Q: What does r²SCAN give for Sc at the Σ3 (112)[1-10] symmetric tilt grain boundary (coherent twin) in bcc Mo (substituting for Mo, 2.74 solute atoms per nm²) (remark: the solute's site lies off the boundary plane)?
A: The shortest Sc-Mo distance is 2.80 Å, the Bader charge of the Sc solute is 1.38 e and the expansion normal to the boundary, relative to the clean one is 0.06 Å.